Simulation summary

crystal  symmetry  method  result  measured
LiNiO2  I41/amd  r2SCAN+U+rVV10  calculated density 4.91 g/cc  LiNiO2 (R-3m): density 4.78 g/cm³
Rh₃Be₄  R3̄  r2SCAN  calculated density 8.00 g/cc; E_hull (compound itself excluded from the hull) -8 meV/atom; E_coh per atom 5.15 eV atom⁻¹; electronic density of states at the Fermi level N(EF) 0.31 per eV per atom  -
LaCo₂PtAl₅  I4mm  r2SCAN  calculated density 6.67 g/cc; E_hull (compound itself excluded from the hull) 67 meV/atom; E_coh per atom 4.80 eV atom⁻¹; electronic density of states at the Fermi level N(EF) 0.35 per eV per atom  -
YCoSi  Pnma  r2SCAN  calculated density 5.80 g/cc; E_hull (compound itself excluded from the hull) 41 meV/atom; E_coh per atom 5.17 eV atom⁻¹; electronic density of states at the Fermi level N(EF) 0.70 per eV per atom  -
Ra₂AcNbO₆  C2/m  PBEsol  calculated density 8.51 g/cc  -
Ni₃Os₅  P6̄m2  r2SCAN  calculated density 18.17 g/cc; E_hull (compound itself excluded from the hull) 151 meV/atom; E_coh per atom 6.67 eV atom⁻¹; electronic density of states at the Fermi level N(EF) 0.73 per eV per atom  -
Ag3PS4  Pmn21  r2SCAN+rVV10  calculated density 4.80 g/cc; E_hull (compound itself excluded from the hull) -16 meV/atom; E_coh per atom 3.42 eV atom⁻¹  -
Sr₂YbSbO₆  P2₁/c  r2SCAN  calculated density 6.81 g/cc; E_hull (compound itself excluded from the hull) -92 meV/atom; E_coh per atom 5.37 eV atom⁻¹  -
ZrRhSi  Pnma  r2SCAN  calculated density 7.69 g/cc; E_hull (compound itself excluded from the hull) -81 meV/atom; E_coh per atom 6.43 eV atom⁻¹; electronic density of states at the Fermi level N(EF) 0.61 per eV per atom  -
Y₂Cu₂O₅  I4₁/amd  r2SCAN  calculated density 5.29 g/cc; E_hull (compound itself excluded from the hull) 265 meV/atom; E_coh per atom 5.58 eV atom⁻¹  -
Pb₂₉O₅₀  C2/m  r2SCAN+rVV10  calculated density 8.67 g/cc; E_hull (compound itself excluded from the hull) 52 meV/atom; E_coh per atom 3.98 eV atom⁻¹; electronic density of states at the Fermi level N(EF) 0.05 per eV per atom  -
KV₄C₃O₂  R3̄m  r2SCAN  calculated density 5.14 g/cc; E_hull (compound itself excluded from the hull) 133 meV/atom; E_coh per atom 5.99 eV atom⁻¹; electronic density of states at the Fermi level N(EF) 0.17 per eV per atom  -
Ag₂CuFeO₄  P2/m  r2SCAN+U  calculated density 6.85 g/cc  -
rhombohedral LaFeO₃  -  r2SCAN  calculated density 6.67 g/cc; E_hull (compound itself excluded from the hull) 6 meV/atom; E_coh per atom 6.21 eV atom⁻¹  LaFeO3 (orthorhombic perovskite, Pbnm setting, Pnma): density 6.656 g/cm³ (X-ray density)
Pa₂OsIr  Amm2  r2SCAN  calculated density 16.44 g/cc; E_hull (compound itself excluded from the hull) -11 meV/atom; E_coh per atom 7.74 eV atom⁻¹; electronic density of states at the Fermi level N(EF) 0.76 per eV per atom  -
Rb₂FeCl₆  Fm3̄m  r2SCAN+U+rVV10  calculated density 3.16 g/cc; electronic density of states at the Fermi level N(EF) 0.47 per eV per atom  -